Computed values

r²SCAN+U predicts that the (001) MnO4SiZn surface (space group Cmcm) (top layer half a plane of Mn, then O) has a surface energy γ of 1.1 J m-2.

r²SCAN predicts that the (10-11) surface of CoNi4 intermetallic (space group R-3m) (top layer half a plane of Co, then Ni) has a surface energy γ of 2.6 J m-2.

r²SCAN gives the (110) alpha-PbO2-type F2Mg surface (top layer F, then Mg) a surface energy γ of 0.9 J m-2.

r²SCAN gives the (14-50) O12SbY6 surface (space group R-3) (top layer 2 O, then Y6SbO8) a surface energy γ of 1.2 J m-2.